{"formula": "iridium(III) sulfide (Ir2S3)", "sg": "#167", "case": "at T = 600 K", "xc": "DFT (r2SCAN)", "frequency below which heat is carried in 100 nm grains (50%) [cm-1]": 93, "frequency below which heat is carried in 100 nm grains (90%) [cm-1]": 154}